Computed values

TlRhNbLi in F4̄3m by DFT-PBEsol → lowest ω_opt(Γ) (< 0 if imaginary) 153.4 cm⁻¹, linear birefringence (e-ray index minus o-ray index) 0.000
CrRh2Pb in I4/mmm, +2% biaxial strain in the (001) plane, other dimensions held by LDA (VWN) → N(E) within ~0.4 eV of EF 0.766 states/eV per atom, maximum spin magnetic moment on a single atom 2.953 μB
hcp elemental magnesium in P6₃/mmc, +1% biaxial strain in the (0001) plane by DFT-PBEsol (remark: doubtful: the k-mesh, or the interpolation on it, may be too coarse) → strain-induced change in total energy 0.569 meV per atom, avg. in-plane stress (+ = tension) 0.635 GPa
SnHf₂S₂Se₄ in P3m1 by DFT (LDA) (remark: doubtful: the gap is so narrow that the bands may be inverted) → electron band mass 0.42 m0
TaCsI₆ in C2/m by vdW-DF-C09 → E_form -1.36 eV per atom
Nd2MnIr4As3 in P-4m2 by MACE-MPA-0 (machine-learned potential) → K0 146 GPa
Be₂SnCdTe₄ in C2 by PET-MAD-S 1.6 (machine-learned potential) → K0 34 GPa
Fe3Zn in Immm by RPA@PBEsol (remark: doubtful: it includes the strain energy of another functional's geometry) → ΔE relative to Fm3̄m 2.76 meV per atom
AlGa₂As₃ in F222, on the lattice of Ga2AlSb3 by DFT-PBEsol → computed bandgap energy 0.00 eV
Al₃AuPr in I4mm by DFT-PBEsol (remark: doubtful) → N(E) within ~0.2 eV of EF 1.739 states/eV per atom
Mg2ZnAl in P63/mmc by AM05 → average volume per atom 19.0 Å³ per atom
ZrP2O6H2 in P-3m1, -1.6% biaxial strain in the (0001) plane by DFT (LDA) (remark: doubtful) → hole effective mass (harmonic mean over directions) 1.804 m0